Calculated properties

r²SCAN predicts that the (010) surface of Ca2Hg (Pnma) has an E_surf of 0.59 J m-2.
r2SCAN+rVV10 gives BaSnO3(110) covered by CuBSe2(110) a work of separation of 1.31 J m-2, a shortest interatomic distance across the interface of 1.35 Å and a potential step due to the interface dipole of 0.658 eV.